DFT results

compound; symmetry; method; result; measured
Cr2GaC; P63/mmc; DFT-r2SCAN; "mass density 6.50 g/cm^3; energy above the convex hull of competing phases -39 meV atom⁻¹; cohesive energy per atom 4.46 eV atom⁻¹; total DOS at the Fermi energy 0.37 per eV per atom"; density 6.81 g/cm³ (theoretical density from lattice parameters)
VB2O4; P21, #4; r²SCAN+U; mass density 3.90 g/cm^3; -
InSnSiSb; Pc, #7; r²SCAN+rVV10; "mass density 5.07 g/cm^3; energy above the convex hull of competing phases 85 meV atom⁻¹; cohesive energy per atom 3.45 eV atom⁻¹; total DOS at the Fermi energy 0.02 per eV per atom"; -
Sr5Ru3 intermetallic; P321, #150; DFT-r2SCAN; "mass density 3.46 g/cm^3; cohesive energy per atom 3.43 eV atom⁻¹; total DOS at the Fermi energy 0.76 per eV per atom"; -